When a Zn–Te defect pair (Zn_Si–Te_Si) in diamond cubic elemental silicon (charge +1, spin 1/2, about Cs symmetry, nucleus: Si with 3 Si at 2.32 to 2.36 Å and 1 Zn at 2.39 Å, with the most spin, mean of 2 alike) is calculated with HSE06 (remark: probably depends on the cell's size), the Voronoi spin population of the atom is 0.145 electrons, the net s-electron spin within the atom's projector augmented-wave sphere is 0.006 electrons, the atomic p spin population ρp (PAW sphere) is 0.062 electrons and the d contribution to the site's PAW-sphere spin magnetisation is 0.002 electrons. We ran DD-PBE0 on HSE06 geometries on a H–Al defect pair (H_i–Al_Zr) in hafnium zirconate (Pc) (polar orthorhombic phase, Hf and Zr in alternate (001) planes, charge -1, spin 1/2, about C1 symmetry, nucleus: Hf with 7 O at 2.06 to 2.24 Å, 3.45 Å from the atom with the most spin) (remark: this charge is never the stable one) and found that its Voronoi spin population of the atom is 0.015 electrons. When B on Al's site next to Sc on Al's site in wurtzite AlN (P63mc) (charge +1, spin 1/2, about Cs symmetry, nucleus: Sc with 4 N at 2.03 to 2.12 Å, part of the defect, 3.01 Å from the atom with the most spin) is calculated with HSE06, the Voronoi spin population of the atom is -0.001 electrons and the d contribution to the site's PAW-sphere spin magnetisation is -0.001 electrons. We ran PBEsol on HSE06 geometries on a Ti–Cl defect pair (Ti_Si–Cl_C) in 4H-carborundum (P6_3mc) (4H polytype, charge +1, spin 1, on the quasi-cubic site of C and the quasi-cubic site of Si, about Cs symmetry, nucleus: Si with 3 C at 1.83 to 1.84 Å and 2 Si at 2.61 to 2.62 Å, 4.14 Å from the atom with the most spin) (remark: the ground state is unsure) and found that its Voronoi spin population of the atom is 0.291 electrons.